| Formula | Functional | Remark | Result |
|---|---|---|---|
| gas-phase reaction Hf(CF3)(OMe)3 → Hf(OMe)3 + CF3 | a collision-limit estimate on ωB97M(2)//PBE0-D3(BJ) | not checked against measurements | maximum possible log10 k∞ at 200 °C, k∞ in s⁻¹ -17.2; maximum possible log10 k∞ at 300 °C, k∞ in s⁻¹ -10.7; maximum possible log10 k∞ at 400 °C, k∞ in s⁻¹ -6.2 |
| the gas-phase reaction Os(PF3)5 → Os(PF3)4 + PF3 | a collision-limit estimate on ωB97M-V//PBE0-D3(BJ) | not checked against measurements | maximum possible log10 k∞ at 300 °C, k∞ in s⁻¹ -0.2; maximum possible log10 k∞ at 400 °C, k∞ in s⁻¹ 2.7 |
| gas-phase reaction Mo(CO)5(PF3) → Mo(CO)4(PF3) + CO | a collision-limit estimate on r2SCAN-D4//PBE0-D3(BJ) | not checked against measurements | maximum possible log10 k∞ at 200 °C, k∞ in s⁻¹ -0.9; maximum possible log10 k∞ at 300 °C, k∞ in s⁻¹ 2.4; maximum possible log10 k∞ at 400 °C, k∞ in s⁻¹ 4.8 |
| gas-phase reaction Fe(C5Me5)2 → Fe(C5Me5) + C5Me5 | a collision-limit estimate on PBE0-D3(BJ) | not checked against measurements; the functionals disagree widely | maximum possible log10 k∞ at 200 °C, k∞ in s⁻¹ -19.4; maximum possible log10 k∞ at 300 °C, k∞ in s⁻¹ -11.9; maximum possible log10 k∞ at 400 °C, k∞ in s⁻¹ -6.7 |